Computed values

Compound  Case  Method  Remark  E$_{TS}$ − E(separated reactants) [eV]  Activation energy from the adsorbed state [eV]  ΔE‡ shift of the TS level by the inhibitor (inhibited − uninhibited, best site on each) [eV]  Energy change of reaction from isolated reactants to adsorbed products [eV]
amorphous SiO$_2$ with 4.1 OH per 100 Å² of surface  reaction O-H* + Mo(cht)(CO)3 → O-Mo(CO)3(cht·H)* (Mo(cht)(CO)3 = tricarbonyl(cycloheptatriene)molybdenum) at a full inhibitor layer of acetic acid (bound by AcOH + OH* → C2H3O2* + H2O; 3.4 per nm²), supercell area of 1.45 nm²  optB88-vdW//r²SCAN+rVV10  not checked against measurements; one patch of a glass that a learned potential made; the slab has a lower form  0.92  1.87  1.18  0.56